Calculated properties

* monoclinic ScAl4InN6 [C2/m, No. 12]: HSE06 hybrid DFT calculated band gap 3.76 eV